{"formula": "LaZn2", "sg": "Imma", "case": "(110)-oriented surface, thickness t = 3.9 Å", "xc": "DFT (PBEsol)", "mean distance to the closest neighbouring atom [angstrom]": 2.711, "z_max − z_min of the slab's atomic positions [angstrom]": 2.933, "minimum interatomic distance [angstrom]": 2.578}